First-principles data

Calculations on epsilon-InSe (+3.6% uniaxial strain along [11-20]) with r²SCAN+D3(BJ) yield a strain energy per atom of 6.537 meV/atom and a uniaxial stress (+ tensile, − compressive) of 1.939 GPa.